DFT results

At the HISS level, N replacing O, plus added H, near the interface of an amorphous Al₂O₃ layer on amorphous In₃GaZn₂O₈ (6.9 Å into the a-In₃GaZn₂O₈ from interface 1) (remark: one site in one model; shallow levels aren't counted; includes a wider rearrangement of the stack; a more oxidized form may be more stable; its depth differs with its charge) shows a stable charge state at the a-In₃GaZn₂O₈ VBM of 6 e and a defect charge state with the Fermi level at the conduction band edge of amorphous In₃GaZn₂O₈ of 0.00 e.